Computed values

BaPO₂I [#63]
functional: SevenNet-0 (machine-learned potential)
energy of formation: -1.87 eV per atom

Sn₂In₂Ag [#139]
functional: optB88-vdW
energy of formation: 0.04 eV per atom

Mn₃CrO₈ [#12]
functional: optB88-vdW
remark: doubtful: it includes the strain energy of another functional's geometry
energy of formation: -2.16 eV per atom

VMnN₂ [#166]
functional: MACE-MPA-0 (machine-learned potential)
energy of formation: -0.60 eV per atom

Sb₄O₄SeTe [#12]
functional: WC
remark: doubtful: it includes the strain energy of another functional's geometry
energy of formation: -0.85 eV per atom

MoTiN₂ [#123]
functional: MACE-MPA-0 (machine-learned potential)
energy of formation: -0.98 eV per atom

Ag₅MnLu₂B₂ [#127]
functional: PBE
energy of formation: 0.20 eV per atom

WZrGe₄ [#3]
functional: optB88-vdW
remark: doubtful: it includes the strain energy of another functional's geometry
energy of formation: -0.07 eV per atom

AlGa₂BN₂As₂ [#156]
functional: r²SCAN+rVV10
remark: doubtful: it includes the strain energy of another functional's geometry
energy of formation: -0.32 eV per atom

Ge₅SiN₈ [#216]
functional: PBE+D3
remark: doubtful: it includes the strain energy of another functional's geometry
energy of formation: -0.14 eV per atom

TiZrSn₂O₆ [#99]
functional: SevenNet-0 (machine-learned potential)
energy of formation: -2.38 eV per atom

Pb₃Se₂Te [#164]
functional: r²SCAN
energy of formation: -0.62 eV per atom

TaNaSe₃ [#161]
functional: MACE-MPA-0+D3(BJ) (machine-learned potential)
energy of formation: -0.73 eV per atom

VMoN2 [P-6m2]
functional: optB88-vdW
energy of formation: -0.96 eV per atom

K2CdSe2O6 [R-3m]
functional: MACE-MPA-0 (machine-learned potential)
energy of formation: -1.42 eV per atom

Cr₃MoSi₄ [#146]
functional: PBEsol
energy of formation: -0.35 eV per atom

Ge2SbScTe5 [P3m1]
functional: PBEsol
remark: doubtful: it includes the strain energy of another functional's geometry
energy of formation: -0.42 eV per atom

Ag₂K₃Rb₃O₂ [#115]
functional: r²SCAN
remark: doubtful: it includes the strain energy of another functional's geometry
energy of formation: -0.62 eV per atom

potassium tetrafluoroaluminate (KAlF₄) [#119]
functional: revPBE
energy of formation: -3.15 eV per atom

CoRuLi₄O₆ [#5]
functional: PBE+U
energy of formation: -1.91 eV per atom

Mn₃Nd₂Sb₃O₁₄ [#12]
functional: PBE+U
energy of formation: -2.45 eV per atom

Sc₂YLaO₆ [#155]
functional: PBE
energy of formation: -3.49 eV per atom

MoWO₄ [#65]
functional: r²SCAN
remark: doubtful: it includes the strain energy of another functional's geometry
energy of formation: -2.06 eV per atom

Bi2In2Co2O9 [Pbam]
functional: PBE+U
energy of formation: -1.54 eV per atom